{"formula": "cubic Sn1 Ti3", "sg": "No. 223", "case": "neutral missing titanium atom, 32-atom simulation cell", "xc": "v2-sregTM", "density of states within about 0.4 eV of the Fermi energy [states/eV per atom]": 1.452}